[PET-MAD-S 1.6 (machine-learned potential)] Ga2BP3 [Cmc21]: V/N = 16.9 A^3/atom